First-principles data

Cl-saturated Si(111) (one Cl bonded to each top Si atom) after 5.2 Cl per nm² has been adsorbed, reaction Cl(g) → Cl(surface), surface unit cell of 1.15 nm² | r2SCAN+rVV10 (remark: this method missed its lab check on metals; a rebuilt layer, which a real surface needn't reach) | mean reaction energy between zero coverage and this coverage -2.46 eV
amorphous Si₃N₄ capped with amorphous Al₂O₃, model's 6 Al atoms bonded to three O and one N in the amorphous Al2O3 in a stack | PBEsol on HSE06 geometries (remark: atoms' shifts narrowly missed their lab check; one small model of the interface; the frozen core made Al's shifts 12% off in test molecules) | mean initial-state Al 2p core-level shift (CLS), referenced to the average BE inside the a-Al₂O₃ 0.03 eV | min ΔEB(Al 2p, initial state) relative to the amorphous Al₂O₃ interior mean -0.44 eV | maximum initial-state Al 2p binding energy minus the corresponding average inside the amorphous Al₂O₃ 0.71 eV
the gas-phase ion-pair formation e⁻ + GeCpCl3 → GeCl3⁻ + Cp⁺ + e⁻ | B2GP-PLYP-D3(BJ)//ωB97X-D3(BJ) (remark: not checked against measurements) | reaction threshold energy from thermochemistry at 0 K 7.07 eV
amorphous InGaZnO4 (cooled at 3 K/ps), Ga atom (neighbours O at 1.83, 1.88, 1.88 and 1.88 Å; nearest metal In at 3.18 Å; 2.4 Å from the defect) at interstitial H (charge 0; as H on metal; nearest metals Zn at 1.8 Å, Ga at 2.1 Å, Ga at 2.4 Å, Ga at 2.6 Å and Ga at 3.3 Å) | LAK on r2SCAN geometries (remark: a learned potential made the glass; the structure isn't a minimum in HSE06; this form is never the stable one in HSE06) | atomic s spin population ρs in the PAW sphere -0.003 electrons | p-orbital spin population in the atom's PAW sphere -0.005 electrons | local d spin magnetization in the PAW sphere -0.001 electrons